Compound  Space group  Theory  Result
Cu4MnCl6F  F-43m  r2SCAN+U  electrons per atom (filled shells, Cu 3d) 9.7; band centre from the Fermi level (filled shells, Cu 3d) -1.05 eV; electrons per atom (filled shells, Mn 3d) 5.2; band centre from the Fermi level (filled shells, Mn 3d) -4.08 eV; electrons per atom (filled shells, Cl 3p) 5.6; band centre from the Fermi level (filled shells, Cl 3p) -4.17 eV
TiNiPdZn  I-4m2  r2SCAN  electrons per atom (filled shells, Zn 3d) 9.9; band centre from the Fermi level (filled shells, Zn 3d) -7.80 eV
Ag$_{3}$Mg$_{2}$  C2/m, no. 12  r2SCAN  electrons per atom (filled shells, Ag 4d) 9.9; band centre from the Fermi level (filled shells, Ag 4d) -5.19 eV
NbTl$_{2}$CsBr$_{8}$  P2/m, no. 10  r2SCAN+rVV10  electrons per atom (filled shells, Cs 5p) 6.0; band centre from the valence band top (filled shells, Cs 5p) -7.48 eV; electrons per atom (filled shells, Tl 6s) 1.9; band centre from the valence band top (filled shells, Tl 6s) -3.86 eV; electrons per atom (filled shells, Tl 6p) 0.9; electrons per atom (filled shells, Nb 4d) 3.6
Cu$_{2}$AgBaCl$_{6}$  P-1, no. 2  r2SCAN+U+rVV10  electrons per atom (filled shells, Cl 3p) 5.6; band centre from the Fermi level (filled shells, Cl 3p) -2.91 eV
La2Ga  Immm  r2SCAN  electrons per atom (filled shells, Ga 4p) 1.9; band centre from the Fermi level (filled shells, Ga 4p) -1.38 eV
EuKGeSe$_{4}$  P2$_{1}$/m, no. 11  r2SCAN+rVV10  electrons per atom (filled shells, K 3p) 6.0; band centre from the Fermi level (filled shells, K 3p) -13.80 eV; electrons per atom (filled shells, Eu 5d) 1.5; electrons per atom (filled shells, Eu 4f) 6.6; band centre from the Fermi level (filled shells, Eu 4f) -0.48 eV; electrons per atom (filled shells, Ge 4s) 1.2
NiPb$_{2}$Rb$_{3}$F$_{9}$  P-3m1, no. 164  r2SCAN+U  electrons per atom (filled shells, Ni 3d) 8.1; band centre from the valence band top (filled shells, Ni 3d) -2.19 eV; electrons per atom (filled shells, F 2p) 5.7; band centre from the valence band top (filled shells, F 2p) -3.44 eV
V2Ni5Ru  Pbam  r2SCAN  electrons per atom (filled shells, V 3d) 3.9; band centre from the Fermi level (filled shells, V 3d) -2.95 eV; electrons per atom (filled shells, Ni 3d) 8.8; band centre from the Fermi level (filled shells, Ni 3d) -2.48 eV; electrons per atom (filled shells, Ru 4d) 7.4; band centre from the Fermi level (filled shells, Ru 4d) -3.45 eV
C$_{14}$H$_{12}$Br$_{2}$CdN$_{4}$S$_{2}$  P-1, no. 2  r2SCAN+rVV10  electrons per atom (filled shells, H 1s) 0.6; band centre from the valence band top (filled shells, H 1s) -6.61 eV; electrons per atom (filled shells, S 3p) 4.4; band centre from the valence band top (filled shells, S 3p) -1.89 eV; electrons per atom (filled shells, Br 4p) 5.7; band centre from the valence band top (filled shells, Br 4p) -1.35 eV
KUWO6  Imma  r2SCAN+U  electrons per atom (filled shells, K 3p) 6.0; band centre from the valence band top (filled shells, K 3p) -13.52 eV; electrons per atom (filled shells, U 6d) 1.6; band centre from the valence band top (filled shells, U 6d) -3.94 eV; electrons per atom (filled shells, U 5f) 2.5; band centre from the valence band top (filled shells, U 5f) -1.52 eV
Sr6CuSb2  P-62m  r2SCAN+rVV10  electrons per atom (filled shells, Cu 3d) 9.9; band centre from the Fermi level (filled shells, Cu 3d) -2.49 eV; electrons per atom (filled shells, Sb 5s) 1.8; band centre from the Fermi level (filled shells, Sb 5s) -9.23 eV; electrons per atom (filled shells, Sb 5p) 5.0; band centre from the Fermi level (filled shells, Sb 5p) -2.42 eV
Ca2Ni2Sn  Immm  r2SCAN  electrons per atom (filled shells, Ni 3d) 9.0; band centre from the Fermi level (filled shells, Ni 3d) -1.45 eV; electrons per atom (filled shells, Sn 5s) 1.6; band centre from the Fermi level (filled shells, Sn 5s) -7.69 eV; electrons per atom (filled shells, Sn 5p) 3.7; band centre from the Fermi level (filled shells, Sn 5p) -2.59 eV
TiNaRbS$_{3}$  Cmcm, no. 63  r2SCAN+rVV10  electrons per atom (filled shells, Rb 4p) 6.0; band centre from the valence band top (filled shells, Rb 4p) -10.27 eV; electrons per atom (filled shells, Ti 3d) 2.6; electrons per atom (filled shells, S 3p) 4.9; band centre from the valence band top (filled shells, S 3p) -1.74 eV
RhMn$_{5}$  Amm2, no. 38  r2SCAN  electrons per atom (filled shells, Mn 3d) 5.6; band centre from the Fermi level (filled shells, Mn 3d) -3.32 eV; electrons per atom (filled shells, Rh 4d) 8.5; band centre from the Fermi level (filled shells, Rh 4d) -2.82 eV
La$_{3}$Ba$_{4}$F$_{17}$  P1, no. 1  r2SCAN  electrons per atom (filled shells, Ba 5p) 5.9; band centre from the valence band top (filled shells, Ba 5p) -8.98 eV; electrons per atom (filled shells, La 5d) 0.9; band centre from the valence band top (filled shells, La 5d) -2.64 eV; electrons per atom (filled shells, La 4f) 0.2; band centre from the valence band top (filled shells, La 4f) -1.90 eV